Simulation summary

Au$_{6}$Cu$_{5}$In, thin (001)-oriented layer, about 13 Å thick ({110} on the underlying cubic axes), with Ni for the outermost Au by WC → electronic DOS in a window of about ±0.2 eV centered on the Fermi energy 0.477 states/eV per atom
CaLa$_{5}$S$_{8}$ in I-4, No. 82, substitutional Sr impurity at the La site (SrLa) (site 1 of 2), 1 in 10 by PBEsol → a-axis lattice constant 8.597 angstrom, cell length c 8.619 angstrom, average bond length at the dopant site (8 nearest neighbors) 3.017 angstrom, lattice volume change on a per-atom basis 0.508 %
beta-TcCl$_{3}$, 2D slab, 1 layer by r2SCAN+D3(BJ) → average distance from each atom to its closest neighbor 2.364 angstrom, height difference Δz between the highest and lowest atoms 3.336 angstrom, a-axis lattice constant 6.068 angstrom, unit cell dimension b 9.468 angstrom
HgZn$_{5}$S$_{4}$Se$_{2}$ in P1, No. 1 by LDA → calculated max. energy gap near E$_{F}$ 0.719 eV, calculated occupied-unoccupied gap 0.719 eV
TiNbSi in P31m, No. 157, substitutional W impurity at the Ti site (WTi), 1 in 9 by rev-vdW-DF2 (remark: doubtful: it includes the strain energy of another functional's geometry) → substitution energy E$_{sub}$ 1.21 eV
Sc$_{2}$CF$_{2}$ in P-3m1, No. 164, 2D slab, 4 layers by r2SCAN+D3(BJ) → valence band maximum below the vacuum level 4.98 eV
Pd$_{2}$Ni$_{2}$Zn$_{3}$ in R-3m, No. 166 by r2SCAN → average volume per atom 12.8 Å^3/atom
CoMoAs$_{2}$ in P6$_{3}$/mmc, No. 194, (10-10) surface, 5.9 Å film by HSE06 → work function Φ 4.89 eV
TaTi$_{5}$O$_{12}$ in C2/m, No. 12, substitutional N impurity at the O site (NO) (site 2 of 5), 1 in 24 by HSE06 → substitution energy E$_{sub}$ 2.69 eV
TiNi$_{3}$ in P6$_{3}$/mmc, No. 194 by MACE-MPA-0 (machine-learned potential) → average volume per atom 11.8 Å^3/atom
Zr$_{2}$IrCo in P4/mmm, No. 123, substitutional Nb impurity at the Zr site (NbZr), 1 in 16 by r2SCAN (remark: not the ground state) → substitution energy E$_{sub}$ 0.95 eV
Ti6AlSnC2 in Fm-3m by PBEsol → electronic DOS in a window of about ±0.4 eV centered on the Fermi energy 0.864 states/eV per atom, polycrystalline shear modulus in the Voigt-Reuss-Hill approximation 82.36 GPa, Young's modulus (Voigt–Reuss–Hill average) 211.5 GPa, maximum zone-centre phonon frequency ω$_{max}$ of the modelled cell 675.6 cm^-1, energy of mixing ΔE$_{mix}$ (reference states: Ti$_{3}$AlC and Ti$_{3}$SnC, both in space group Pm-3m) -6.328 meV/atom, Poisson's ratio from the Hill-averaged bulk and shear moduli 0.284
CoO in P63mc, (10-10) surface, 14.9 Å film by PBEsol (remark: not the ground state; doubtful) → average distance from each atom to its closest neighbor 1.860 angstrom, separation of the film's two opposite outermost atomic planes 13.51 angstrom, minimum distance between any two atoms 1.825 angstrom
Mg$_{2}$Si$_{3}$O$_{8}$ in C2/m, No. 12, (110) surface, 14.2 Å film by PBEsol+D3(BJ) → CBM depth below vacuum 2.95 eV
MgH$_{2}$OCl$_{2}$ in Pnma, No. 62 by MACE-MPA-0+D3(BJ) (machine-learned potential) → enthalpy of formation -1.70 eV atom⁻¹ [lab value: formation enthalpy = -231.15 kcal/mol]
BaPt$_{2}$As$_{2}$ in I4/mmm, No. 139 by PBEsol → electronic DOS in a window of about ±0.4 eV centered on the Fermi energy 0.477 states/eV per atom